Simulation summary

Q: What does rev-vdW-DF2 give for CH3CH2I* → CH2CH2I* + H* on Ir(111) precovered with 7.8 CO/nm² (slab area 1.03 × 10⁻¹⁴ cm² per cell) (remark: the barrier may be too high, as the path starts above the reactants' lowest state; the layer rearranges into a higher form than its reference, and a lower one may exist)?
A: The d_TS(C-H), breaking bond is 1.54 Å, the imaginary frequency of the transition state (magnitude, rigid slab) is 793 cm-1, the q_ads(TS), net Bader charge is 0.37 e and the zero-point vibrational energy correction to the forward reaction barrier is -0.14 eV.

Task: estimate the rev-vdW-DF2 result for the dissociation of adsorbed CHCCHCC into adsorbed CCCHCC and H on the Al/Ru-terminated RuAl(110) surface.
Answer: d_TS(C-H), breaking bond 1.57 Å, imaginary frequency of the transition state (magnitude, rigid slab) 907 cm-1, q_ads(TS), net Bader charge -2.40 e and zero-point vibrational energy correction to the forward reaction barrier -0.15 eV